| crystal | system | theory | remark | result |
|---|---|---|---|---|
| AlN(10-10), with one OH on each top Al and one H on each top N, after adsorbing 8.6 HCl per nm² | reaction HCl(g) → HCl(surface, split or whole), 0.93 nm² supercell | HSE06//r2SCAN+rVV10 | not checked against measurements; a rebuilt layer, which a real surface needn't reach; the starting surface has a lower form | mean ΔE$_{rxn}$ from zero up to this coverage -0.92 eV; ΔE$_{r}$ averaged over the coverage interval starting at 6.5 nm⁻² and ending at this coverage -0.45 eV |
| initially bare Cu(100), after adsorbing 23.7 H per nm² | reaction 1/2 H2(g) → H(surface), 1.01 nm² cell | r2SCAN+rVV10 | this method missed its lab check; a rebuilt layer, which a real surface needn't reach | mean ΔE$_{rxn}$ from zero up to this coverage -0.06 eV; ΔE$_{r}$ averaged over the coverage interval starting at 15.8 nm⁻² and ending at this coverage 0.17 eV |